DFT results

According to r²SCAN, NbHfN₂ (space group P4/mmm) has a volume of 11 Å^3/atom.
According to r²SCAN, ordered Ga₀.₇₅Al₀.₂₅N (space group Cm) has a volume of 11 Å^3/atom.
According to r²SCAN, a (100)-oriented surface of arsenopyrite-type iridium dinitride has a workfunction of 4.9 eV.
At the HSE06+D3 level, Sb₃AsSe₆ (space group P2₁/m) shows a calculated direct band gap of 0.52 eV, a calculated band gap in the presence of spin-orbit coupling of 0.37 eV, a crystal density of 5.87 g/cc and a formation energy ΔEcp relative to the most competing phases of 56 meV atom⁻¹.
At the HSE06 level, BZBP (space group Pmn2₁) shows a calculated E_gap of 6.9 eV.
According to the study of a defect (r2SCAN, against HSE06's band edges), Au on Cu's site in Ag2CuPO4 (space group P1) has a formation energy of the defect with the Fermi level at mid-gap, under growth conditions that favour it of 0.90 eV.
At the r2SCAN+rVV10 level, Rb₆Si₁₀O₂₃ (space group Amm2) shows a crystal density of 3.21 g/cc, a formation energy ΔEcp relative to the most competing phases of -2 meV atom⁻¹ and a cohesive energy of the solid of 5.91 eV per atom.
At the r²SCAN level, GdB₂O₅H (space group P2₁/c) shows a maximum magnetic moment on an individual atom of 6.85 μ_B, a magnetic polarization J of 0.00 T and a lowest energy among non-FM spin configurations, referenced to FM of -2 meV per magnetic atom.
According to r2SCAN+rVV10, a (401)-oriented surface of Tl₃KSe₂ (space group C2/m) (remark: perhaps lowered by a distortion) has a surface energy γ of 0.2 J m⁻².
At the r²SCAN level, PbZr₃C (space group Cmcm) shows a shear modulus of 70 GPa and a Young's modulus (Y) of 177 GPa.
At the r²SCAN level, SrAl4O7 (space group C2/c) shows a ΔHf of -3.3 eV per atom.
At the a fit to the RPA's screening (on r2SCAN's bands) level, Al16C8TeS7 (space group I-4) shows a screening wavenumber of 1.28 Å⁻¹.